## Rb2AcYSe4 (P2/m)
GGA-PBEsol results
S-wave velocity of the polycrystalline material: 2.006 km s⁻¹
θD from elastic constants: 207.9 K

## RbCeS2 (R-3m), +2.4% uniaxial strain along [1-100]
optB86b-vdW results
largest on-site spin moment: 0.961 Bohr magnetons
E_strained − E_unstrained: 2.908 meV/atom
uniaxial stress σ (positive in tension): 1.449 GPa

## Li2AgBiS4 (I-42m)
r²SCAN results
enthalpy of formation: -0.62 eV per atom

## Cu2In (Cmcm), under 8 GPa
r²SCAN results
a-axis length: 8.559 angstrom
lattice parameter b: 4.557 angstrom
unit-cell edge length c: 4.294 angstrom
crystallographic density Dx: 9.595 g cm⁻³
⟨dNN⟩: 2.548 angstrom
smallest first-neighbour distance of indium: 2.639 angstrom

## AlBNP (P3m1)
GGA-PBEsol results
atomic volume: 11.4 Å3/atom

## SnZnSeTe (P6_3mc)
rVV10 results
hole effective mass mh* harmonically averaged over directions: 0.237 mₑ
GH: 11.60 GPa
Young's modulus (Voigt–Reuss–Hill average): 30.43 GPa
elastic stiffness c11: 63.60 GPa
elastic stiffness c12: 21.78 GPa

## Al2PtPd (P4/mmm)
GGA-PBEsol results
elastic stiffness c13: 173.3 GPa
elastic stiffness c33: 213.8 GPa
elastic stiffness c44: 89.15 GPa
Hill-averaged Poisson ratio: 0.390

## K2LiTlI4 (P2/m)
GGA-PBEsol results
enthalpy of formation: -1.31 eV per atom

## Ba2O8IBr3 (C2)
r²SCAN results
average distance from Br to its 2 nearest neighbors: 1.729 angstrom
average distance from I to its 2 nearest neighbors: 1.870 angstrom

## ScIn3O6 (R3), in the unit cell of YIn3O6
DFT-LDA results
theoretical band-gap energy: 1.79 eV

## AgAu2TeSe3I (Cm)
vdW-DF-cx results
theoretical direct gap Eg,dir: 0.736 eV

## TaVRu2 (P4/mmm)
HSE12s results
elastic stiffness c44: 89.42 GPa

## CuGaI4 (I-4), under 1.5 GPa
HSE results
remark: without LO-TO splitting
maximum zone-center phonon frequency (no LO-TO splitting): 222 cm⁻¹

## MgRhF6 (R-3)
r2SCAN+SOC results
net spin moment: 0.12 Bohr magnetons per atom

## Pb2SeTe (P4/nmm)
HSE results
atomic volume: 32.1 Å3/atom

## ZnGa3Si4 (Imm2)
GGA-PBEsol results
atomic volume: 16.4 Å3/atom

## NbRuIrMo (Pmmm)
r²SCAN results
enthalpy of formation: -0.26 eV per atom

## Ca2AuZn3 (R-3m)
HSE results
enthalpy of formation: -0.37 eV per atom

## Ga3AlP4 (P-4m2), +0.75% biaxial strain in the (001) plane
GFN1-xTB (tight binding) results
E_strained − E_unstrained: 0.788 meV/atom
average of the two in-plane principal stresses (tension taken as positive): 0.756 GPa

## Sn2Pb3SeTe4 (R3m)
B3LYP results
theoretical direct gap Eg,dir: 1.215 eV

## CsBi2F7 (Cmmm), at 5 GPa
HSE results
theoretical band-gap energy: 4.94 eV

## MgGa2GeN4 (I-42m), uniaxially strained by -1.5% along [001]
PET-OMat-S (machine-learned potential) results
remark: without LO-TO splitting
maximum zone-center phonon frequency (no LO-TO splitting): 684 cm⁻¹

## LiLuC (F-43m), in the unit cell of LiScC
DD-RSH-CAM results
theoretical band-gap energy: 1.30 eV

## Sc2Te2S (R-3m)
rVV10 results
K0: 34 GPa